DFT results

Formula  Case  Functional  Remark  ⁷³Ge isotropic HF parameter a [MHz]  Uniaxial part (A∥ − A_iso)/2 of the Ge-73 hyperfine tensor [MHz]
diamond-cubic germanium  Sb_Ge–V_Ge pair, at the measured lattice, charge 0, spin 1/2, about Cs symmetry, nucleus: Ge with 4 Ge at 2.45 to 2.46 Å, 4.09 Å from the atom with the most spin, mean of 2 alike  hybrid DFT (HSE06)  the isotropic part lacks core polarization  -14.9  -2.08